cubic Sc₆Al₂CN in Fm3̄m, uniaxial strain ε = -2.4% along [111]; DFT (PBEsol); phonon-limited resistivity at 300 K: 21.8 μΩ cm
cubic ordered Ta₀.₅Nb₀.₅Co₃ in Fm3̄m, biaxial ε_∥ = +1%, (110) plane; r2SCAN meta-GGA; phonon-limited resistivity at 300 K: 10.6 μΩ cm